| Formula | Space group | System | Method | Remark | Surface energy per unit area [J/m^2] |
|---|---|---|---|---|---|
| Pd2CuAl | I4/mmm, no. 139 | (100)-oriented surface, 8.0 Å film | r2SCAN+D3(BJ)-ATM | - | 2.0 |
| LaNi4In6 | I-42m, no. 121 | (100)-oriented surface, 10.0 Å film | GGA-PBEsol | - | 1.5 |
| In2Ga2S3Se3 | C2, no. 5 | (100)-oriented surface, 14.3 Å film | GGA-PBEsol | - | 0.3 |
| TaCo | P63/mmc, no. 194 | (10-10)-oriented surface, 12.9 Å film | mBEEF | doubtful: it includes the strain energy of another functional's geometry | 2.9 |